| compound | space group | case | theory | result | experiment |
|---|---|---|---|---|---|
| InBeBS4 | No. 82 | - | r2SCAN meta-GGA | crystallographic density Dx 3.48 g cm⁻³; cohesive energy (E_coh) 4.20 eV atom⁻¹ | - |
| Sb2B4O8(C2O4) | P21/c | - | r²SCAN+rVV10 | crystallographic density Dx 3.49 g cm⁻³; formation energy with respect to competing phases 92 meV/atom; cohesive energy (E_coh) 5.91 eV atom⁻¹ | - |
| Ge3Se7 | No. 1 | - | r²SCAN+rVV10 | crystallographic density Dx 4.68 g cm⁻³; formation energy with respect to competing phases 9 meV/atom; cohesive energy (E_coh) 3.37 eV atom⁻¹ | Ge0.30Se0.70 (alloy, amorphous): density = 4.34 g/cm³ |
| Sn2Ag3Te5 | No. 166 | - | r²SCAN+rVV10 | crystallographic density Dx 7.48 g cm⁻³; formation energy with respect to competing phases 27 meV/atom; cohesive energy (E_coh) 3.05 eV atom⁻¹; Fermi-level density of states 0.54 per eV per atom | - |
| InSbSiSe5 | No. 14 | - | r²SCAN+rVV10 | crystallographic density Dx 5.01 g cm⁻³; formation energy with respect to competing phases 14 meV/atom; cohesive energy (E_coh) 3.45 eV atom⁻¹ | - |
| Hf2B | No. 140 | - | r2SCAN meta-GGA | crystallographic density Dx 12.85 g cm⁻³; formation energy with respect to competing phases 195 meV/atom; cohesive energy (E_coh) 6.65 eV atom⁻¹; Fermi-level density of states 0.79 per eV per atom | - |
| Zn3Ge3N4 | P1 | - | r2SCAN meta-GGA | crystallographic density Dx 6.08 g cm⁻³; formation energy with respect to competing phases 59 meV/atom; cohesive energy (E_coh) 3.73 eV atom⁻¹; Fermi-level density of states 0.04 per eV per atom | - |
| NiZn2Al | Pm | - | r2SCAN meta-GGA | crystallographic density Dx 6.77 g cm⁻³; formation energy with respect to competing phases 68 meV/atom; cohesive energy (E_coh) 3.09 eV atom⁻¹; Fermi-level density of states 0.34 per eV per atom | - |
| Fe2NiSb2 | P-6m2 | - | r2SCAN meta-GGA | crystallographic density Dx 8.30 g cm⁻³; cohesive energy (E_coh) 3.74 eV atom⁻¹; Fermi-level density of states 0.476 per eV per atom | - |
| KCu2Cl4F | P21/c | - | r²SCAN+rVV10 | crystallographic density Dx 3.18 g cm⁻³; formation energy with respect to competing phases 30 meV/atom; cohesive energy (E_coh) 3.29 eV atom⁻¹ | - |
| lithium borohydride (LiBH4) | No. 86 | - | r2SCAN meta-GGA | crystallographic density Dx 0.71 g cm⁻³; formation energy with respect to competing phases 10 meV/atom; cohesive energy (E_coh) 3.21 eV atom⁻¹ | LiBH4 (Pnma): density = 0.666 g/cm³ |
| NbAu2BaS4 | No. 139 | - | r2SCAN meta-GGA | crystallographic density Dx 5.59 g cm⁻³; formation energy with respect to competing phases 188 meV/atom; cohesive energy (E_coh) 4.36 eV atom⁻¹; Fermi-level density of states 0.05 per eV per atom | - |
| thorium monocarbide (ThC) | No. 189 | - | r2SCAN meta-GGA | crystallographic density Dx 10.94 g cm⁻³; formation energy with respect to competing phases 334 meV/atom; cohesive energy (E_coh) 6.86 eV atom⁻¹; Fermi-level density of states 0.49 per eV per atom | ThC (Fm-3m): cohesive energy = 1435 kJ/mol (heats of formation); ThC (NaCl type, Fm-3m): density = 10.67 g/cm³ (x-ray) |
| TiTcO4 | I41md | - | r²SCAN+U | crystallographic density Dx 5.38 g cm⁻³ | - |
| Sn2ZnCa | No. 156 | - | r2SCAN meta-GGA | crystallographic density Dx 5.35 g cm⁻³; formation energy with respect to competing phases 9 meV/atom; cohesive energy (E_coh) 2.95 eV atom⁻¹; Fermi-level density of states 0.10 per eV per atom | - |
| Pt3NiMn4 | No. 139 | - | r2SCAN meta-GGA | crystallographic density Dx 12.72 g cm⁻³; formation energy with respect to competing phases 12 meV/atom; cohesive energy (E_coh) 4.96 eV atom⁻¹; Fermi-level density of states 0.09 per eV per atom | - |
| Os3RuO8 | No. 71 | - | r2SCAN meta-GGA | crystallographic density Dx 10.43 g cm⁻³; formation energy with respect to competing phases -4 meV/atom; cohesive energy (E_coh) 5.55 eV atom⁻¹; Fermi-level density of states 0.37 per eV per atom | - |
| Ir2BaSi2 | No. 139 | - | r2SCAN meta-GGA | crystallographic density Dx 9.35 g cm⁻³; formation energy with respect to competing phases 57 meV/atom; cohesive energy (E_coh) 6.03 eV atom⁻¹; Fermi-level density of states 0.20 per eV per atom | - |
| V6Fe10MgO24 | No. 12 | - | r2SCAN meta-GGA | crystallographic density Dx 4.86 g cm⁻³; formation energy with respect to competing phases 23 meV/atom; cohesive energy (E_coh) 5.61 eV atom⁻¹; Fermi-level density of states 0.28 per eV per atom | - |
| MgSb4Te4 | No. 164 | - | r²SCAN+rVV10 | crystallographic density Dx 6.06 g cm⁻³; formation energy with respect to competing phases 21 meV/atom; cohesive energy (E_coh) 2.84 eV atom⁻¹; Fermi-level density of states 0.03 per eV per atom | - |
| VCrF8 | No. 1 | - | r²SCAN+U+rVV10 | crystallographic density Dx 3.31 g cm⁻³; formation energy with respect to competing phases 8 meV/atom | - |
| InCu5Te4 | No. 1 | - | r²SCAN+rVV10 | crystallographic density Dx 6.74 g cm⁻³; formation energy with respect to competing phases 31 meV/atom; cohesive energy (E_coh) 3.47 eV atom⁻¹; Fermi-level density of states 0.03 per eV per atom | - |
| TcAg2Br6 | No. 162 | - | r2SCAN meta-GGA | crystallographic density Dx 5.48 g cm⁻³; formation energy with respect to competing phases 43 meV/atom; cohesive energy (E_coh) 2.73 eV atom⁻¹ | - |
| GaCo4Mn2 | No. 194 | - | r2SCAN meta-GGA | crystallographic density Dx 8.13 g cm⁻³; formation energy with respect to competing phases 116 meV/atom; cohesive energy (E_coh) 4.11 eV atom⁻¹; Fermi-level density of states 0.38 per eV per atom | - |
| HfCoYN3 | No. 160 | - | r2SCAN meta-GGA | crystallographic density Dx 8.14 g cm⁻³; formation energy with respect to competing phases 88 meV/atom; cohesive energy (E_coh) 6.24 eV atom⁻¹ | - |
| Ta2PdO7 | No. 15 | - | r²SCAN+rVV10 | crystallographic density Dx 8.49 g cm⁻³; formation energy with respect to competing phases 31 meV/atom; cohesive energy (E_coh) 6.42 eV atom⁻¹ | - |
| YSr3Sb3 | No. 146 | no spin | r2SCAN meta-GGA | crystallographic density Dx 5.06 g cm⁻³; cohesive energy (E_coh) 3.74 eV atom⁻¹ | - |
| IrZrYO6 | No. 14 | no spin | r2SCAN meta-GGA | crystallographic density Dx 7.09 g cm⁻³; cohesive energy (E_coh) 6.35 eV atom⁻¹; Fermi-level density of states 0.566 per eV per atom | - |
| Ni4HgO5 | No. 194 | - | r²SCAN+U | crystallographic density Dx 8.16 g cm⁻³; formation energy with respect to competing phases 22 meV/atom | - |
| MoAgTlS4 | No. 82 | - | r²SCAN+rVV10 | crystallographic density Dx 5.12 g cm⁻³; formation energy with respect to competing phases 99 meV/atom; cohesive energy (E_coh) 3.86 eV atom⁻¹ | - |
| Fe4NbZr | No. 216 | - | DFT (PBEsol) | crystallographic density Dx 8.55 g cm⁻³; formation energy with respect to competing phases 33 meV/atom; Fermi-level density of states 1.43 per eV per atom | - |
| ZnSr4O5 | No. 63 | - | r2SCAN meta-GGA | crystallographic density Dx 4.99 g cm⁻³; formation energy with respect to competing phases 80 meV/atom; cohesive energy (E_coh) 4.92 eV atom⁻¹ | - |